{"compound": "near-interface W vacancy in the amorphous Al2O3/monolayer WSe2 stack", "system": "3.2 Å from interface 2 on the monolayer WSe2 side, 6-fold Se-coordinated site", "method": "HSE06+D3(BJ)", "remark": "one site in one model; the carrier is trapped on other atoms nearby; this method missed its lab check", "isotropic HFCC (183W) of the atom with the largest spin population, charge state -4 [MHz]": -19.3}
{"compound": "S vacancy plus F close to the interface between amorphous HfO2 and a WS2 monolayer", "system": "defect depth 1.5 Å from interface 1, host monolayer WS2", "method": "HSE06+D3(BJ)", "remark": "one site in one model; its depth differs with its charge; this method missed its lab check", "isotropic HFCC (183W) of the atom with the largest spin population, charge state -2 [MHz]": -11.7}